{"formula": "strontium calcium germanide (SrCaGe)", "sg": "No. 62", "case": "temperature: 900, doping: 20", "xc": "DFT-r2SCAN", "conductivity mass with 10²⁰ electrons per cm³ at 900 K [mₑ]": 0.49, "complexity factor with 10²⁰ electrons per cm³ at 900 K": 1.4, "peak power factor with electrons at 900 K for 10 fs along the best axis [μW/(cm K²)]": 46.9, "conductivity mass with 10²⁰ holes per cm³ at 900 K [mₑ]": 1.64, "complexity factor with 10²⁰ holes per cm³ at 900 K": 1.3, "peak power factor with holes at 900 K for 10 fs along the best axis [μW/(cm K²)]": 54.5}